Computed values

| compound | space group | case | functional | remark | result |
|---|---|---|---|---|---|
| Fe-Ir-Zn compound FeIr₃Zn₂ | Cmmm, No. 65 | - | HSE06 | doubtful: it includes the strain energy of another functional's geometry | formation energy -0.3 eV/atom |
| Nb-V-Mo compound NbVMo₆ | P4/mmm, No. 123 | niobium-site zirconium, 1 in 4 | HSE12s | - | density of states within about 0.4 eV of the Fermi level 0.453 states/eV per atom |
| Eu2PBr | R-3m | (11-20) surface, 6.3 Å film | PBEsol | - | magnetic moment 3.5 μB/atom |
| V-Ru-Zn compound VRu₂Zn | P4/mmm, No. 123 | vanadium-site hafnium, 12.5% Hf | vdW-DF3-opt1 | - | density of states within about 0.4 eV of the Fermi level 0.748 states/eV per atom |
| HfTaC2 | R-3m | neutral Ta-on-Hf antisite, 28-atom cell, from the pure elements | r2SCAN | - | formation energy 1.1 eV |
| Hf-Pt compound Hf₅Pt₃ | I4/mcm, No. 140 | neutral hafnium vacancy (15-fold site), 32-atom cell | r2SCAN | - | density of states within about 0.4 eV of the Fermi level 0.896 states/eV per atom |
| MgMn₂F₆ (magnesium manganese fluoride) | R3̄, No. 148 | (0001) surface, 15.2 Å film | r2SCAN | doubtful: the cell's symmetry or starting geometry may have kept it from a lower structure | electron affinity 4.1 eV |
| Ir-Co compound Ir₃Co₄ | R3̄m, No. 166 | - | PBEsol | - | density of states within about 0.2 eV of the Fermi level 1.205 states/eV per atom; spin polarisation near the Fermi level -22.71 %; shear modulus (Hill average) 161.5 GPa; Young's modulus (Hill average) 407.9 GPa; elastic constant C11 575.6 GPa; elastic constant C12 188.5 GPa |
| MnSe₂O₅(001) | C2/c, No. 15 | 12.7 Å film | HSE06 | - | mean distance to the nearest neighbour 1.736 Å; distance between the film's outermost nuclei 12.04 Å; shortest distance between two atoms 1.646 Å |
| Sr-Pd-In compound SrPd₄In₆ | I4̄2m, No. 121 | (001) surface, 10.0 Å film | r2SCAN | - | work function 4.2 eV |
| ordered PbS₀.₅Se₀.₅ | Pm, No. 6 | sulfur-site phosphorus (site 1 of 3), 1 in 12 | LDA | - | calculated gap between filled and empty levels 0.000 eV |
| Rh₃IrGe₄ (rhodium iridium germanide) | Pm, No. 6 | neutral germanium vacancy (site 4 of 4), 32-atom cell | r²SCAN+SOC | - | density of states within about 0.4 eV of the Fermi level 0.485 states/eV per atom |